First-principles data

Crystal; Symmetry; Case; Theory; Remark; Result
InGaZnO4 (amorphous, low density, 5.24 g/cm³); -; "H atom (neighbours Zn at 1.61 Å (which has 3 O), Zn at 1.72 Å (3 O); nearest O at 2.63 and 2.67 Å) at interstitial H (charge -1; as H on metal; nearest metals Zn at 1.6 Å, Zn at 1.7 Å, Ga at 3.0 Å, In at 3.1 Å and Zn at 3.1 Å)"; LAK on r2SCAN geometries; "such values missed their lab check, which had only other elements; a learned potential made the glass; usually not the lowest form at this charge; includes a lasting rearrangement of the glass"; "²H C_Q 0.062 MHz; asymmetry parameter η of the electric field gradient tensor 0.54"
monoclinic HfO2; P21/c; W on Hf's site, net spin 1 μB at charge +1 and 2 μB at charge 0; DFT (r2SCAN); such energies were too low in their lab check; "vertical emission energy for recombination of a conduction band electron with the defect in charge state +1 0.88 eV; vertical defect-to-conduction-band transition energy, initial charge 0 2.68 eV"